Computed values

wurtzite Al0.67Sc0.33N with Y on 12.5% of the cation sites (stress-free, one quasi-random Al26Sc16Y6N48 cell, single domain) was studied in HSE06 hybrid DFT (remark: not checked against measurements), where its elastic modulus C11 equals 269 GPa, its elastic modulus C12 equals 148 GPa, its elastic modulus C13 equals 130 GPa, its elastic modulus C33 equals 180 GPa and its elastic modulus C44 equals 100 GPa.
the Al adatom on Al3Ti(103) (D022 structure, Al-terminated) (ideal surface with the energetically preferred termination) was studied in RPBE (remark: not checked against measurements; uses lower magnetic states in which it wasn't relaxed; this ideal face wouldn't be stable in equilibrium), where its effective formation energy at 300 °C relative to the stoichiometric bulk crystal equals -0.14 eV.
gaseous Mn(CO)4⁺ (quintet, cation of: tetracarbonylmanganese) was studied in r2SCAN-D4//ωB97X-D3(BJ) (remark: the singlet is spin-contaminated, so the true gap may differ much; a ground state's spin is unsure), where its electronic energy of the S = 0 state relative to the S = 2 state equals -0.07 eV.
The reaction SiH2(g) + Cl* → SiH2Cl* (insertion in a surface bond) at a surface Si atom that is rebonded to a step on Cl-terminated Si(001)-(2×1) with rebonded SB steps (surface cell area 4.73 nm²) was studied in RPBE//r2SCAN+rVV10 (remark: not checked against measurements; a higher saddle may lie on the way; a structure isn't fully relaxed), where its saddle-point energy relative to the separated reactants equals 0.02 eV.
wurtzite AlN co-doped with Mg (16.7% of cation sites) and Ta (8.33% of cation sites) ((0001) film, +3% epitaxial strain, one Al36Mg8Ta4N48 SQS supercell, single-domain state) was studied in DFT (PBEsol) (remark: not checked against measurements), where its piezoelectric modulus e33 equals 2.91 C/m2, its piezoelectric modulus e31 equals -0.48 C/m2, its piezoelectric modulus e15 equals -0.11 C/m2 and its effective piezoelectric stress coefficient e31,f of a clamped film equals -2.38 C/m2.
Within transition-state theory on optB88-vdW//r2SCAN+rVV10, TaCl5 adsorbed on a full inhibitor layer of (dimethylamino)trimethylsilane (bound by SiMe3(NMe2) + H* → SiC3H9* + C2H7N; 2.8 per nm²), less one molecule per cell, on amorphous SiO2 surface bearing 4.1 OH groups per nm² (1.45 nm² surface unit cell, gas-phase pressure of 10 Pa) (remark: not checked against measurements; one patch of a glass that a learned potential made; the slab has a lower form; with estimated vibrations) is found to have a log10 of the equilibrium fractional coverage by the intact molecule at 400 °C, ignoring reactions of -6.7.
gaseous GeHI (name: iodogermylene) was studied in binary-encounter-Bethe (BEB) theory on Hartree-Fock orbitals with an ωB97M-V threshold (remark: not checked against measurements), where its maximum total electron-impact ionization cross section equals 9.89 Å² and its electron energy at which the ionization cross section peaks equals 51 eV.
Within HSE06-D3(BJ)//r2SCAN+rVV10, the reaction SnCl2* + 2 F* → Sn vacancy + SnF2Cl2(g) at a top Sn atom (originally bonded to 6 F) on SnF4(001) (1.65 nm² cell) (remark: not checked against measurements; a state may be metastable) is found to have a ΔE_des of the etch product of 3.25 eV.